Simulation summary

Calculations on the reaction NH2* + benzaldehyde → N=C7H6* + H2O on amorphous Si3N4 with 4.3 NH2 and 4.3 NH per nm² (1.16 nm² cell) with rev-vdW-DF2//r2SCAN+rVV10 (remark: not checked against measurements; its edge-sharing tetrahedra may be unusually reactive; one patch of a glass that a learned potential made; the slab has a lower form) yield an E(adsorbed products) − E(separated reactants) of -0.69 eV, an overall reaction energy, separated reactants to separated products of -0.09 eV and an energy of desorption of the volatile product of 0.60 eV.